According to WC, rhombohedral barium titanium oxide (No. 160) (biaxially strained by -1.5% in the (0001) plane) (remark: doubtful: the result may have an error that comes from the set-up or the analysis) has a mh* (harmonic average over directions) of 1.122 m0.
According to DFT (PBEsol), AlGa₂N₃ (No. 156) (biaxially strained by -1.5% in the (0001) plane) has a mh* (harmonic average over directions) of 0.600 m0, a strain energy per atom of 7.183 meV per atom and a mean biaxial stress (tension positive) of -6.954 GPa.
According to DFT (PBE), ordered Ga₀.₈Al₀.₂N (No. 12) (remark: doubtful) has a mh* (harmonic average over directions) of 0.690 m0.
At the DFT-LDA level, ordered Sn₁.₅Si₁.₅N₄ (No. 6) (biaxially strained by +2.4% in the (010) plane) (remark: doubtful) shows a mh* (harmonic average over directions) of 1.865 m0.
At the r2SCAN meta-GGA level, Hf₃Si₃N₈ (No. 174) shows a mh* (harmonic average over directions) of 2.233 m0.
According to DFT (PBEsol), ordered Ge₂.₅Si₀.₅N₄ (No. 82) (biaxially strained by +0.5% in the (001) plane) (remark: doubtful) has a mh* (harmonic average over directions) of 1.425 m0.
According to DFT (PBEsol), ZnMgTl₂H₆ (No. 225) (biaxially strained by +1.6% in the (110) plane) (remark: doubtful) has a mh* (harmonic average over directions) of 0.489 m0.
According to DFT-LDA, Sn₂Pb₄P₂O₁₃ (No. 44) has a mh* (harmonic average over directions) of 0.853 m0.